formula; space group; theory; formation energy [eV per atom]
Ti3Pt4; I4/mmm; MACE-MPA-0 (machine-learned potential); -0.85
RbMg4Bi3; P4/mmm; GGA-PBEsol; -0.35